First-principles data

KNa2LiO2 [No. 107]; r²SCAN; heat of formation -1.39 eV/atom
ScAg2CoF7 [No. 74]; PBE+U; heat of formation -2.64 eV/atom
Mg3Si2GeP6 [No. 157]; r²SCAN; heat of formation -0.29 eV/atom
Li5VSi2O8 [No. 5]; PBE+U; heat of formation -2.76 eV/atom
PbTiO2Se [No. 123]; PBE; heat of formation -1.57 eV/atom
SnTi3CGe3 [No. 8]; SCAN (remark: doubtful: it includes the strain energy of another functional's geometry); heat of formation -0.12 eV/atom
SnBi2Se4 [No. 66]; PBEsol; heat of formation -0.31 eV/atom
ScGa2AlO6 [No. 123]; MACE-MPA-0 (machine-learned potential); heat of formation -1.70 eV/atom
magnesium aluminum oxide [No. 74]; SCAN (remark: doubtful: it includes the strain energy of another functional's geometry); heat of formation -3.33 eV/atom [experiment: MgAl2O4 (spinel, Fd-3m): formation enthalpy -2300.3 kJ/mol (298 K, internally consistent dataset, optimised value)]
TiMoAl [No. 216]; r²SCAN; heat of formation 0.58 eV/atom
Ta2NbN3 [Imm2]; PBE (remark: doubtful: it includes the strain energy of another functional's geometry); heat of formation -1.38 eV/atom
Pb2TiRuO6 [No. 123]; PBE; heat of formation -1.63 eV/atom
CdSiMoO6 [No. 149]; PBE (remark: doubtful: it includes the strain energy of another functional's geometry); heat of formation -1.90 eV/atom
TiSiC2 [No. 8]; SevenNet-0 (machine-learned potential); heat of formation -0.24 eV/atom
IrNi2Si6 [P-3m1]; PBE (remark: doubtful: it includes the strain energy of another functional's geometry); heat of formation -0.37 eV/atom
Sb2MnFeO6 [No. 146]; SCAN (remark: not the ground state; doubtful: it includes the strain energy of another functional's geometry); heat of formation -1.54 eV/atom
BeZnS2 [No. 166]; PBE; heat of formation -0.46 eV/atom
ordered Ta0.5Nb0.5P [No. 44], Imm2 ordering, 33% unlike pairs; LDA; heat of formation -1.08 eV/atom
BaFeF4 [No. 36], ferromagnetic; PBE; heat of formation -2.87 eV/atom
double perovskite Ba2ZnOsO6; r²SCAN (remark: doubtful: it includes the strain energy of another functional's geometry); heat of formation -2.15 eV/atom
BiAlSe2Te [No. 160]; LDA; heat of formation -0.42 eV/atom
ordered GeS0.75Se0.25 [No. 12]; r²SCAN; heat of formation -0.14 eV/atom
PdMg3 [No. 221]; PBE; heat of formation -0.36 eV/atom
CdPbSbCl [P3m1]; rev-vdW-DF2; heat of formation -0.17 eV/atom
Zn2GeS3 [No. 156]; rev-vdW-DF2; heat of formation -0.60 eV/atom
SnSi2Ge3 [No. 156]; PBEsol; heat of formation 0.08 eV/atom
CrWSb2 [No. 164]; PBEsol (remark: doubtful: it includes the strain energy of another functional's geometry); heat of formation 0.47 eV/atom
GeSc2Te4 [No. 160]; rVV10; heat of formation -0.84 eV/atom
CdZnGe2O6 [No. 146]; PBE; heat of formation -1.42 eV/atom
SrTiPt2Ga2 [Imm2]; PBEsol; heat of formation -0.65 eV/atom
BaPbTiSnO6 [No. 40]; SevenNet-l3i5 (machine-learned potential); heat of formation -2.22 eV/atom
SrBaZr2O6 [No. 225]; PBE; heat of formation -3.29 eV/atom